DFT results

With r2SCAN ΔSCF on r2SCAN+rVV10 geometries, we obtain for a surface Zn atom (bonded to 3 O; 1.4 Å below the adsorbate-free surface's top heavy atom) beside intact adsorbed SiH4 on hydroxylated w-ZnO(0001) with a bridging OH coverage of 5.6 nm⁻² (coverage 0.92 per nm²) (remark: its lab check passed, but had no case like this; the slab has an unscreened polarization field; the slab's own field lowers the top's lines by roughly 0.2 eV against the substrate's; at best metastable, as a reacted form is lower; a bond of the surface opens) a binding energy offset of the zinc 2p3/2 photoemission peak from the substrate's own peak of 0.50 eV and a ΔBE_initial(Zn 2p3/2) vs. substrate peak of 0.64 eV.